DFT results

When Mo substituting for Nb in Nb2Ni [I4/mcm] (1 in 16) is calculated with mBEEF (remark: doubtful: it includes the strain energy of another functional's geometry), the substitution energy E_sub is 0.35 eV.
We ran DFT-PBEsol on Ag_Ir in MoIr2Al [P4/mmm] (1 out of 16) and found that its electronic density of states near the Fermi level (within about 0.4 eV) is 0.419 states/eV per atom.
When Ni5SiAs [P4/mmm] is calculated with DFT (LDA), the electronic density of states near the Fermi level (within about 0.4 eV) is 0.541 states/eV per atom.
When the (100) surface of In4PAs3 [Pmn21] (10.7 Å film) is calculated with DFT-r2SCAN, the electron affinity (EA) is 4.07 eV.
We ran DFT-r2SCAN on H_i^{0} in Ti2RuRh [Fm-3m] (supercell size: 32 atoms) and found that its maximum host-atom displacement is 0.315 Å.
We ran DFT-r2SCAN on V_C^{0} in W2Cr2CN3 [P-6m2] (supercell size: 32 atoms) and found that its average outward movement of the atoms coordinating the defect site is 0.044 Å and its maximum host-atom displacement is 0.162 Å.
When Cd_Pd (site 1 of 4) in CrPd9Ag2 [P4/mmm] (1 out of 18) is calculated with DFT-PBEsol (remark: not the ground state), the a is 3.920 Å, the c is 11.64 Å, the average bond length at the dopant site (12 nearest neighbors) is 2.732 Å and the atomic volume change ΔΩ/Ω0 is 1.299 %.
When Mn_Ni in MgRh2NiN [P4/mmm] (1 out of 6) is calculated with DFT-PBEsol, the electronic density of states near the Fermi level (within about 0.4 eV) is 0.700 states/eV per atom, the degree of spin polarisation around EF is 2.71 %, the total spin moment per cell is 2.123 μB and the max. atomic spin moment ms is 2.254 μB.